Computed values

* Zr2TiSnS8 (space group P2/m), As substituting for S (site 2 of 4), 1 in 16: HSE06+D3(BJ) calculated HOMO-LUMO gap 0.000 eV
* alpha-AgMgSb, silver-site gold (AuAg) (9-fold site), 1 in 8: r²SCAN-L calculated HOMO-LUMO gap 0.000 eV
* AuPd₂AgO₄ (space group P2/m, monoclinic): r²SCAN+rVV10 calculated HOMO-LUMO gap 0.000 eV
* PtBaTe (space group P6₃/mmc, hexagonal), neutral vacant platinum site (VPt), 24-atom cell: DFT (PBEsol) calculated HOMO-LUMO gap 0.000 eV